First-principles data

We ran HSE06 on an O vacancy in amorphous In2O3 (in cells of 150 atoms) (averaged over 10 sites having 4 In about the O site, Fermi energy at the conduction band edge, with respect to ½O2) (remark: a learned potential made the glass; not checked against measurements) and found that its energy required to form the defect in charge state +2 is 1.28 eV.
We ran PBEsol on Si diffusion along the Σ3(112)[1-10] symmetric tilt GB in fcc Cu (remark: the same calculation in r2SCAN missed its lab check) and found that its excess energy of Si on a substitutional site over the most favorable Si configuration there is 0.00 eV, its substitutional silicon–copper vacancy pair energy relative to the most stable silicon state there is 0.74 eV and its energy penalty for Si as an interstitial or interstitialcy relative to its most stable state there is 1.10 eV.
When polar o-phase Hf0.5Zr0.5O2 (Pca21, No. 29) with anion-site fractions of 3.12% N and 3.12% F (fully relaxed at zero stress, one Hf16Zr16O60N2F2 special quasirandom structure, uniform switching path that exchanges the polar and spacer layers) is calculated with r2SCAN+rVV10 (remark: this method missed its lab check; real films switch at far lower fields), the homogeneous-switching coercive field from the path's steepest slope, forward is 14.6 MV/cm and the intrinsic coercive field from the maximum slope of the switching path, backward is 7.6 MV/cm.
When gaseous Cr(C7H9O2)3 (C7H9O2 has SMILES CC(=O)C1=C([O-])CCC1) (from the crystal with space group P21/c, Z = 4 per primitive cell, hypothetical packing taken from the Al analogue) is calculated with r2SCAN on geometries relaxed in each spin, the energy of S = 1/2 above S = 3/2 is 108 kJ mol⁻¹.
We ran harmonic transition-state theory on rev-vdW-DF2 on the reaction Al(CH3CH(CH2)CH3)2(Cp)* → Al(CH3CH(CH2)CH3)(Cp)* + CH3CH(CH2)CH3* on Al/Cu-terminated θ-CuAl2(101) (remark: this method missed its lab check on barriers) and found that its log10 kf(200 °C) in s⁻¹ is 8.0, its log10 kf(300 °C) in s⁻¹ is 8.8, its log10 kf(400 °C) in s⁻¹ is 9.3, its 300 °C reverse rate constant per site at unit coverages, log10(k/s⁻¹) is 6.8 and its base-10 logarithm of the reactive sticking coefficient at 300 °C is 0.0.
We ran HISS on chlorine substituting for oxygen in amorphous gallium zinc oxide with Ga:Zn = 5:1 (O site with O–Ga bonds of 1.86, 1.86 and 1.95 Å before defect formation, εF at the CBM, μ = ½E(Cl2) and ½E(O2)) (remark: a learned potential made the glass; not checked against measurements; one site in one model; includes a lasting rearrangement of the glass) and found that its energy required to form the defect in charge state +1 is 2.54 eV.
When Mo2C (Pbcn) (ζ-Fe2N-type structure, axes a < c < b, in tension along [100], other stresses relaxed) is calculated with r2SCAN, the lateral strain ε_lat normal to the plane containing the load axis and [010] at 1% longitudinal tensile strain is -0.3 %, the lateral strain ε_lat normal to the plane containing the load axis and [010] at 2.5% longitudinal tensile strain is -0.9 %, the lateral strain ε_lat normal to the plane containing the load axis and [010] at 5% longitudinal tensile strain is -1.8 %, the lateral strain ε_lat normal to the plane containing the load axis and [010] at 7.5% longitudinal tensile strain is -2.6 %, the lateral strain ε_lat normal to the plane containing the load axis and [010] at 10% longitudinal tensile strain is -3.3 % and the lateral strain ε_lat normal to the plane containing the load axis and [010] at 12.5% longitudinal tensile strain is -3.8 %.
We ran r2SCAN on N in place of O with additional F near the interface of amorphous SiO2 atop amorphous InGaZnO4 in model 2 (in the amorphous InGaZnO4, 3.5 Å away from interface 1) (remark: one site in one model; includes a wider rearrangement of the stack; an unsure charge correction; not checked against measurements) and found that its ΔE of the passivation reaction with F2 molecules as reference, EF = midgap of a-InGaZnO4 (ΔE < 0 exothermic) is -2.76 eV and its reaction energy of passivation by HF with release of 1/2 H2, Fermi level at midgap of amorphous InGaZnO4 (negative = exothermic) is 0.06 eV.